Simulation summary

Calculations on the indium iridium selenide InIrSe3 [No. 12] with r²SCAN yield an electron density of states mass of 0.49 m_e, an effective density of conduction states at 300 K of 8.6e+18 per cm³, a distance to the next conduction band of 0.83 eV, a hole mass of 1.5 m_e, a hole density of states mass of 1.7 m_e and an effective density of valence states at 300 K of 5.6e+19 per cm³.
With r²SCAN, we obtain for LiSr2IO6 [No. 225] an electron density of states mass of 0.66 m_e, an effective density of conduction states at 300 K of 1.3e+19 per cm³, a distance to the next conduction band of 2.88 eV, a hole mass of 2.2 m_e, a hole density of states mass of 6.0 m_e and an effective density of valence states at 300 K of 3.7e+20 per cm³.
Calculations on the magnesium aluminum tin oxide MgAl2SnO6 [No. 146] with r²SCAN yield an electron density of states mass of 0.41 m_e, an effective density of conduction states at 300 K of 6.5e+18 per cm³, a distance to the next conduction band of 4.13 eV, a hole mass of 3.0 m_e, a hole density of states mass of 8.3 m_e and an effective density of valence states at 300 K of 6e+20 per cm³.
With r²SCAN, we obtain for the silver vanadium fluoride Ag3VF8 [No. 21] an electron density of states mass of 7.1 m_e, an effective density of conduction states at 300 K of 4.7e+20 per cm³, a distance to the next conduction band of its spin of 0.00 eV, a distance to the conduction bottom of the other spin of 0.47 eV, a hole mass of 2.6 m_e and a hole density of states mass of 2.2 m_e.
With r²SCAN, we obtain for Tl2Te3O7 [P-1] an electron density of states mass of 1.3 m_e, an effective density of conduction states at 300 K of 3.6e+19 per cm³, a distance to the next conduction band of 0.21 eV, a hole mass of 2.1 m_e, a hole density of states mass of 3.6 m_e and an effective density of valence states at 300 K of 1.7e+20 per cm³.
Calculations on AgPbOBr [No. 129] with r2SCAN+rVV10 yield an electron density of states mass of 0.28 m_e, an effective density of conduction states at 300 K of 3.7e+18 per cm³, a distance to the next conduction band of 0.99 eV, a hole mass of 1.6 m_e, a hole density of states mass of 3.4 m_e and an effective density of valence states at 300 K of 1.6e+20 per cm³.
Calculations on Cs2BaPb2S4 [C2/m] with r2SCAN+rVV10 yield an electron density of states mass of 0.77 m_e, an effective density of conduction states at 300 K of 1.7e+19 per cm³, a distance to the next conduction band of 0.71 eV, a hole mass of 1.3 m_e, a hole density of states mass of 2.9 m_e and an effective density of valence states at 300 K of 1.2e+20 per cm³.
Calculations on the potassium mercury manganese chloride K3HgMn2Cl9 [No. 164] with r2SCAN+U+rVV10 yield an electron density of states mass of 0.38 m_e, an effective density of conduction states at 300 K of 6e+18 per cm³, a distance to the next conduction band of its spin of 2.35 eV, a hole mass of 3.3 m_e, a hole density of states mass of 9.8 m_e and an effective density of valence states at 300 K of 7.6e+20 per cm³.